First-principles data

vacuum-separated ZrO2 (001) slab containing 6 cation planes and constructed from the non-centrosymmetric orthorhombic structure (space group Pca2_1), bulk P ∥ c, 1×2 cell, 2 × [OH⁻(ads) on the +P face, H⁺(ads) on the −P face] + 2 La_Zr + 1 V_O per 53 Å² cell, central layers doped
functional: LDA on r²SCAN+rVV10 geometries
remark: not checked against measurements; the doped film is only metastable; includes a rearrangement of a face
La solution energy with hexagonal La2O3 as reactant and monoclinic ZrO2 as product: -0.036 eV per La

vacuum-separated Hf0.5Zr0.5O2 (010) slab containing 6 cation planes and constructed from the non-centrosymmetric orthorhombic structure (space group Pca2_1), polar axis c, Hf and Zr in alternate planes, 2×1 cell, bare, doped with 2 La for Hf and 1 O vacancy per 53 Å² cell, dopants in the outermost cation layer
functional: PBEsol on r²SCAN+rVV10 geometries
remark: not checked against measurements; includes a lasting rearrangement of the host
La solution energy with hexagonal La2O3 as reactant and monoclinic HfO2 as product: -0.546 eV per La
Δ(E_vac,near − E_vac,far) on doping (faces near to and far from the dopants): -2.06 eV

a free-standing (101) film of 6 cation layers cut from tetragonal (P42/nmc) HfO2, indexed on a 3.6 × 3.6 × 5.2 Å cell, with 2 H2O taken up on each face, doped with 1 La for Hf and 1 interstitial H per 45 Å² cell, dopants in the middle layers
functional: LDA on r²SCAN+rVV10 geometries
remark: not checked against measurements
solution energy E_sol referenced to h-La2O3, H2O and m-HfO2: -0.038 eV per La

a free-standing (111) film of 6 cation layers cut from cubic (fluorite, Fm-3m) CeO2, 1×2 cell, bare, doped with 2 La for Ce and 1 O vacancy per 102 Å² cell, dopants in the outermost cation layer
functional: r²SCAN+rVV10
remark: not checked against measurements
solution energy (taking up hexagonal La2O3 and giving off fluorite CeO2): -0.290 eV per La
Δ(E_vac,near − E_vac,far) on doping (faces near to and far from the dopants): -0.20 eV